Computed values

Formula; Symmetry; Functional; ΔH_f [eV/atom]
In2Rh3O8; C2/m; DFT-r2SCAN; -1.23
monoclinic Ti₂CoAg₂S₆; No. 12; DFT-r2SCAN; -0.90
hexagonal GaCu₂Mg₃Y₃; No. 189; DFT-r2SCAN; -0.28
CaPtCuAl5; Imm2; DFT-r2SCAN; -0.60
rhombohedral BaTl₂Se₂; No. 166; r²SCAN+rVV10; -1.21
Ni5Zn2B2; Cmce; DFT-r2SCAN; -0.24
BaPd3F9; C2221; DFT-r2SCAN; -2.02
orthorhombic VKRb₂S₄; No. 59; r²SCAN+rVV10; -1.34
Gd2OsIrP2O2; P-4m2; DFT-r2SCAN; -2.12
monoclinic In₂Zn₃Ag₈; No. 10; DFT-r2SCAN; 0.02
monoclinic PaCo₂Tl₃O₆; No. 12; r²SCAN+U; -1.73
tetragonal NiFeHfSc; No. 99; DFT-r2SCAN; -0.26
rhombohedral FeBi₂NaO₆; No. 146; r²SCAN+U; -1.43
orthorhombic PtPdMnSc; No. 47; DFT-r2SCAN; -0.90
tetragonal Pt₆VTa; No. 123; DFT-r2SCAN; -0.62
monoclinic CsRbO₂Cl; No. 8; r²SCAN+rVV10; -1.50